According to a mean-field microkinetic model on rev-vdW-DF2 (worse than guessing on published processes), thermal ALD of TiSi2 on Si/Ti-terminated C54-TiSi2(131) (axes a < b < c) from Ti(N(CH3)2)3Cp, then SiH3Cl (doses: 10 Pa for 2 s then 100 Pa for 10 s, with 5 s purges) (remark: this model missed its lab check; the precursor already loosens a ligand as it lands; the model has no sink for the precursor's carbon, so any that stays limits growth; saturation is unsure, as dense layers rebuild the surface; no growth of TiSi2, with solid SiC favoured; that may be false, as this functional puts deposition too far uphill) has a net Si deposition per ALD cycle at 100 °C of 0.00 atoms/nm², a net Ti deposition per ALD cycle at 100 °C of 0.00 atoms/nm², a net Si deposition per ALD cycle at 200 °C of 0.00 atoms/nm², a net Ti deposition per ALD cycle at 200 °C of 0.00 atoms/nm², a net Si deposition per ALD cycle at 300 °C of 0.00 atoms/nm² and a net Ti deposition per ALD cycle at 300 °C of 0.00 atoms/nm².
At the r²SCAN-D4/SMD//B3LYP-D4 level, the reaction of the HF2⁻ anion with Si(OH)3–OSiH3 (model compound for SiO2) that cleaves the Si–O linkage in water (plus 6 explicit H2O, etchant conc. 1 M, proceeding associatively) (remark: this method missed its lab check; the change with temperature is unreliable) shows a log10 of the Eyring rate constant per bond (s⁻¹) at 80 °C and 1 M etchant of 4.4.
At the rev-vdW-DF2 on r²SCAN+rVV10 geometries level, one NH3 molecule in a-SiOₓ (x = 1.75, Si40O70 model) (at one cell's bottleneck, in a ring of 7 Si and 6 O atoms, centred 2.39 Å from the nearest atom of the undisturbed glass, closest contact H to O 2.02 Å) (remark: not checked against measurements; the glass is a bond-switching model) shows a percolation barrier for permeation through the glass, measured from the free gas of 0.38 eV and a diffusion barrier (highest point on the lowest-barrier path through the glass, relative to the lowest-energy site) of 1.08 eV.
According to rev-vdW-DF2, the decomposition of adsorbed Al(CH3CH(CH2)CH3)(CH2CHCH2) to adsorbed Al(CH2CHCH2) and CH3CH(CH2)CH3 on aluminum-terminated NiAl(100) has a r(Al···C) of the scissile bond in the transition structure of 3.54 Å, a TS imaginary mode frequency with a frozen slab (absolute value) of 16 cm-1, a net QTAIM charge on the adsorbate in the transition state of -2.20 e and a change in forward activation energy on including zero-point energy of -0.06 eV.
At the r²SCAN on HSE06 geometries level, the Ge_C-O_C associate in cubic diamond (carbon) (charge +1, spin 1/2, about Cs symmetry, nucleus: O with 2 C at 1.47 Å and 1 Ge at 1.77 Å, part of the defect, 2.09 Å from the atom with the most spin) shows a ¹⁷O C_Q of 10.1 MHz and a Voronoi atomic spin population ρ of 0.085 electrons.
According to optB88-vdW//rev-vdW-DF2, Si2H6 adsorbed on Ni-terminated δ-Ni2Si(100) (axes b < a < c) precovered with 5.7 Cl per nm² (1.05 nm² cell) (remark: the same calculation in rev-vdW-DF2 missed its lab check on clean surfaces; the layer rearranges into a higher form than its reference, and a lower one may exist; it may split as it lands) has an E_ads (negative if bound) of -1.46 eV and a ΔE_ads relative to the clean surface (positive = weaker adsorption) of 1.25 eV.
According to HSE06-D3(BJ)//r²SCAN+rVV10, the reaction OH* + N2H4 → NHNH2* + H2O (surface group's replacement) on OH-covered wurtzite ZnO(0001) with 5.6 bridging OH groups per nm² (surface supercell of 1.08 nm²) (remark: not checked against measurements; a more strongly bound state lies off this path; the polar slab has an unscreened field) has a precursor-state adsorption energy before reaction (negative = bound) of -1.49 eV.
At the r²SCAN+rVV10 level, one H2O molecule in B-doped silica glass with B/Si = 4/15 (simulated as Si30B8O72) (at one cell's bottleneck, in a ring of 8 Si, 2 B and 10 O atoms, centred 2.24 Å from the nearest atom of the undisturbed glass, closest contact H to O 2.07 Å, at the transition state) (remark: the glass is a bond-switching model) shows a highest harmonic normal-mode frequency of the gas species with the glass network fixed of 3840 cm-1, a 2nd largest harmonic wavenumber of the guest species with the host immobilized of 3730 cm-1, a 3rd highest harmonic normal-mode frequency of the gas species with the glass network fixed of 1610 cm-1, a 4th highest harmonic eigenfrequency of the guest with the glass immobilised of 470 cm-1, a 5th highest harmonic eigenfrequency of the guest with the glass immobilised of 360 cm-1 and a 6th highest harmonic eigenfrequency of the guest with the glass immobilised of 280 cm-1.
At the PBEsol on HSE06 geometries level, the Ga_Al-Hf_Al associate in alpha-aluminum oxide (#167) (charge 0, spin 1/2, about C3 symmetry, nucleus: Al with 6 O at 1.84 to 1.99 Å, 3.37 Å from the atom with the most spin, mean of 3 alike) (remark: this charge is never the stable one; the isotropic part lacks core polarization) shows an isotropic component of the aluminum-27 hyperfine interaction of 6.21 MHz and a ²⁷Al anisotropic hyperfine constant b (A∥ = a + 2b) of 0.49 MHz.
At the HSE06 on r²SCAN geometries level, Tl-doped 3C-SiC (F-43m) with 3.12% of the C sites substituted (1.5×10²¹ cm⁻³) (periodic dopants in charge state q = 0, undoped lattice parameters from r2SCAN, w/o SOC) (remark: not checked against measurements) shows a theoretical band center of the lowest spin-minority impurity band in the band gap, measured from the valence band maximum of 1.74 eV, a theoretical lower band edge of the lowest impurity band in the minority-spin channel inside the gap, above the valence-band top of 1.74 eV, a theoretical top of the lowest impurity band in the minority-spin channel in the band gap, measured from the valence band maximum of 2.14 eV, an occupancy of the lowest minority-spin impurity band in the band gap of 100 %, a Tl character of the lowest minority spin in-gap impurity band of 31 % and a contribution from atoms neighbouring the Tl impurity to the lowest-lying minority-spin defect band in the gap of 27 %.
According to r²SCAN on r²SCAN+rVV10 geometries, a surface Ga atom (bonded to 3 O, and to Cl of the adsorbate; 0.3 Å below the adsorbate-free surface's top heavy atom) beside reacted MoO2Cl2 (split into ClMoO2 (on Ga and O) and Cl (on Ga)) on bare (010) β-Ga2O3 (surface concentration Γ = 0.73 nm⁻²) (remark: the surface is metastable, as it has a lower form; other products may be lower) has an initial-state Bader charge of Ga (no core hole) of 1.81 e and a Bader charge of Ga with the core hole (hole charge included) of 2.17 e.
According to RPBE//rev-vdW-DF2, the reaction Ni(dmap)2* → Ni(CH3N(CH3)CHCH(CH3)O)(dmap)* + H* on Ni/Si-terminated NiSi(111) precovered with 1.3 dmap per nm² (1.54 nm² cell, dmap: 1-dimethylamino-2-propoxide) (remark: further bonds break past the saddle) has a forward activation barrier from the adsorbed reactant of 1.88 eV and a TS energy vs. gas-phase reactant of -0.29 eV.
At the LAK ΔSCF on r²SCAN geometries level, an In atom (with a share of the trapped electrons; neighbours O at 2.11, 2.12 and 2.39 Å; nearest metal Zn at 2.68 Å; 1.38 Å from the defect) at an O vacancy with one H 4.8 Å away (charge -1; as H on metal; the missing O was bonded to 1 In and 2 Zn; the metals nearest to the vacant site are In at 1.4 Å, Zn at 2.0 Å, Zn at 2.5 Å, Zn at 3.1 Å and Zn at 3.3 Å) in amorphous In-Ga-Zn-O (In:Ga:Zn = 1:1:2) (remark: not checked against measurements; a learned potential made the glass; metals trap two of the electrons, and in HSE06 such forms are almost never as stable as charge +1; without the cell's charged background, about 0.2 eV higher per unit of positive charge) shows an In 3d core-level binding energy shift relative to the In average in the defect-free film of -0.59 eV.
According to r²SCAN+rVV10, Ruddlesden-Popper Sr5Ti4O13 with 1 Zr for Ti in 2 formula units (stress-free, space group C2) (remark: not checked against measurements) has a maximum O displacement from the ideal position of 0.41 Å.
According to r²SCAN+rVV10, the reaction O-H* + Si2Cl6 → O-Si(SiCl3)Cl2* + HCl (first ligand exchange; SiCl3 = trichlorosilyl) on monoclinic HfO2(-111) hydroxylated to 2.3 terminal OH/nm² and 2.3 bridging OH/nm², with 2.3 H2O/nm² (simulation cell of area 1.31 nm²) (remark: includes a rearrangement of the surface; other bonds change too) has a zero-point correction to the adsorption energy of the unreacted molecule of 0.03 eV.
At the GGA-PBEsol level, the band of the symmetric C-H stretch of CH3 bonded to Si (5 modes per cell) at the reacting site after the step O-H* + SiMe3(NMe2) → O-SiMe3* + HNMe2 on α-cristobalite SiO2(101) surface with 2.4 trimethylsiloxy and 2.4 OH groups per nm² (simulation cell of 1.6 nm²) (remark: such values missed their lab check in r2SCAN+rVV10; one of several forms of this termination; the product may have lower forms) shows a mean harmonic wavenumber weighted by IR intensity of 2952 cm-1.